r2SCAN ΔSCF on r2SCAN+rVV10 geometries run on bare NiAl(110), surface Al atom (bonded to 8 Ni and 5 Al, and to N of the adsorbate; 2.0 Å below the adsorbate-free surface's top heavy atom) beside reacted NF3 (split into N (on Al and Ni) and 3 × F (on Al)), coverage 1.08 per nm² (remark: its lab check passed, but had no case like this; its calibration, in a metal, may not carry over; other products may be lower) finished: Al 2p3/2 BE (vs. E_F, one-point calibration to experiment) = 72.79 eV
HSE06 ΔSCF on r2SCAN+rVV10 geometries run on clean α-Al2O3(0001) surface, surface Al atom (bonded to 3 O, and to N of the adsorbate; 0.3 Å above the adsorbate-free surface's top heavy atom) beside intact adsorbed SiH2(NHtBu)2, θ = 0.73 nm⁻² (remark: its lab check passed, but had no case like this; partly dissociated, with a bond stretched by over 18%; its calibration, in a metal, may not carry over; a bond of the surface opens) finished: aluminum 2p3/2 ionisation energy referred to the adsorbate-free surface's vacuum level after calibration against a single measured line = 77.79 eV
RPBE ΔSCF on r2SCAN+rVV10 geometries run on clean Rh(111) surface, Al atom (in C2H6Al; bonded to 2 C, and to 3 Rh of the surface) of reacted AlHMe2 (split into C2H6Al (on Rh) and H (on Rh)), θ = 1.01 nm⁻² (remark: its lab check passed, but had no case like this; its calibration, in a metal, may not carry over; other products may be lower) finished: Al 2p3/2 BE (vs. E_F, one-point calibration to experiment) = 72.45 eV
PBEsol ΔSCF on r2SCAN+rVV10 geometries run on AlN(0001) slab with three F adatoms per four first-layer Al atoms, surface Al atom (bonded to 3 N, and to C of the adsorbate; 1.7 Å below the adsorbate-free surface's top heavy atom) beside reacted AlMe2Cl (split into C2H6Al (on Al and F) and Cl (on Al)), θ = 1.00 nm⁻² (remark: its lab check passed, but had no case like this; the slab has an unscreened polarization field; the slab's own field lowers the top's lines by roughly 0.55 eV against the substrate's; its calibration, in a metal, may not carry over; other products may be lower) finished: aluminum 2p3/2 ionisation energy referred to the adsorbate-free surface's vacuum level after calibration against a single measured line = 79.91 eV